{"compound": "ordered HfS1.5Se0.5", "space_group": "P3m1", "method": "DFT (LDA)", "remark": "doubtful", "DOS within ~0.4 eV of EF [states/eV per atom]": 0.237}
{"compound": "LaSc", "space_group": "Pmma", "method": "DFT-PBEsol", "DOS within ~0.4 eV of EF [states/eV per atom]": 1.397, "maximum zone-centre vibrational frequency of the computational cell [cm⁻¹]": 172.8}
{"compound": "NbSnS4", "space_group": "P3m1", "system": "Fe incorporated on the Nb sublattice, 1/4 substitution", "method": "DFT-PBE", "remark": "doubtful", "DOS within ~0.4 eV of EF [states/eV per atom]": 0.232}
{"compound": "ordered Hf0.25Zr0.75N", "space_group": "Pm-3m", "system": "Ta incorporated on the Hf sublattice, 1/4 substitution", "method": "MS2", "DOS within ~0.4 eV of EF [states/eV per atom]": 0.302}
{"compound": "LiAc4HgGe2", "space_group": "R-3m", "system": "Ba incorporated on the Ac sublattice (8-fold site), 6.25% Ba-doped", "method": "DFT-PBEsol", "DOS within ~0.4 eV of EF [states/eV per atom]": 0.818}
{"compound": "Si3CSn2", "space_group": "P3m1", "system": "Bi incorporated on the Si sublattice (next to 1 Si and 3 Sn), 1/12 substitution", "method": "DFT-PBEsol", "DOS within ~0.4 eV of EF [states/eV per atom]": 0.222}
{"compound": "Ta2W3CN4", "space_group": "P-6m2", "method": "DFT-PBE", "DOS within ~0.4 eV of EF [states/eV per atom]": 0.393}
{"compound": "TiPt2PdSi4", "space_group": "Pm", "method": "LAK", "DOS within ~0.4 eV of EF [states/eV per atom]": 0.430}
{"compound": "Li2AgSn", "space_group": "Fm-3m", "system": "neutral Ag vacancy, 32 atoms per supercell", "method": "DFT-r2SCAN", "DOS within ~0.4 eV of EF [states/eV per atom]": 0.308}
{"compound": "θ-Al2Cu", "system": "Pd incorporated on the Cu sublattice, 1/8 substitution", "method": "DFT-r2SCAN", "DOS within ~0.4 eV of EF [states/eV per atom]": 0.338}
{"compound": "Hf3CN2", "space_group": "C2/m", "system": "neutral Hf vacancy (site 2 of 2), 30 atoms per supercell", "method": "DFT-PBEsol", "DOS within ~0.4 eV of EF [states/eV per atom]": 0.207}
{"compound": "TaV2B6", "space_group": "R-3m", "method": "DFT-PBE", "DOS within ~0.4 eV of EF [states/eV per atom]": 0.438, "Hill shear modulus [GPa]": 222.3, "Hill Young's modulus EH [GPa]": 530.0, "maximum zone-centre vibrational frequency of the computational cell [cm⁻¹]": 905.4, "E_mix (ref. VB2 and TaB2, both P6/mmm) [meV per atom]": 17.13, "polycrystalline Poisson's ratio ν (Hill average)": 0.192}
{"compound": "Sr2TiNbO6", "space_group": "Fm-3m", "system": "neutral Sr vacancy, 30 atoms per supercell", "method": "DFT-PBE", "DOS within ~0.4 eV of EF [states/eV per atom]": 0.131}
{"compound": "Li6CoCl8", "space_group": "I4/mmm", "method": "DFT-PBE", "remark": "doubtful", "DOS within ~0.4 eV of EF [states/eV per atom]": 0.257, "spin polarisation in the vicinity of the Fermi level [%]": -99.38}
{"compound": "ordered Ta0.5Nb0.5Se0.5S0.5Te", "space_group": "P3m1", "system": "N incorporated on the S sublattice (next to 3 Nb), 1/6 substitution", "method": "r2SCAN+D3(BJ)", "DOS within ~0.4 eV of EF [states/eV per atom]": 0.674}
{"compound": "MgCu2-type Pt2Y", "system": "neutral N interstitial, 24 atoms per supercell", "method": "DFT-PBE", "DOS within ~0.4 eV of EF [states/eV per atom]": 0.563}
{"compound": "TaW", "space_group": "Pm", "method": "DFT-PBE", "DOS within ~0.4 eV of EF [states/eV per atom]": 0.702}
{"compound": "YSc2N3", "space_group": "P-3m1", "method": "DFT-PBEsol", "DOS within ~0.4 eV of EF [states/eV per atom]": 0.041}
{"compound": "TiNbCo4", "space_group": "F-43m", "method": "DFT-PBE", "DOS within ~0.4 eV of EF [states/eV per atom]": 1.389}
{"compound": "Mg3AsBi", "space_group": "Pmm2", "method": "DFT-PBE", "DOS within ~0.4 eV of EF [states/eV per atom]": 0.084, "maximum zone-centre vibrational frequency of the computational cell [cm⁻¹]": 297.9}
{"compound": "Sr-122", "space_group": "I4/mmm", "system": "neutral As antisite on the Fe site, 25 atoms per supercell", "method": "DFT-PBE", "remark": "doubtful", "DOS within ~0.4 eV of EF [states/eV per atom]": 0.802, "spin polarisation in the vicinity of the Fermi level [%]": -5.39, "total spin moment ms of the cell [Bohr magnetons]": 2.097, "max. atomic spin moment ms [Bohr magnetons]": 1.657}
{"compound": "rock-salt titanium nitride", "space_group": "Fm-3m", "method": "DFT-PBE", "DOS within ~0.4 eV of EF [states/eV per atom]": 0.417}
{"compound": "NbWS2Se2", "space_group": "P-6m2", "system": "neutral Se vacancy, 24 atoms per supercell", "method": "r2SCAN+D3(BJ)", "remark": "doubtful: the cells may differ in a second way, such as a distortion that only some of them made, so their differences needn't come from the stated change", "DOS within ~0.4 eV of EF [states/eV per atom]": 0.398}
{"compound": "Zr2SiGe", "space_group": "P21/m", "system": "Nb substituting for Zr (next to 3 Ge and 4 Si), 25% Nb", "method": "BLYP", "DOS within ~0.4 eV of EF [states/eV per atom]": 0.403}